DFT (r2SCAN) predicts that Al replacing Ge (site 5 of 8) in Sn3Ge8Si3 (Cm) (1 in 16) has a density of states within about 0.4 eV of the Fermi level of 0.124 states/eV per atom. DFT (r2SCAN) gives Cd substituting for Ta in alpha-Ta2C (P-3m1) (1 in 18) a substitution energy of 3.8 eV.